Simulation summary

monoclinic ULi2Te3 (C2/m, no. 12) was studied in SevenNet-0 (machine-learned potential), where its bulk modulus equals 28 GPa.
tetragonal Zn2CuMgO4 (I-42m, no. 121) (6 GPa) was studied in CHGNet 0.3.0 (machine-learned potential), where its volume equals 11.7 Å³ per atom.